Calculated properties

Within r2SCAN+rVV10, Y3Mn4ZnAl (#12) is found to have an energy of formation of -0.2 eV/atom.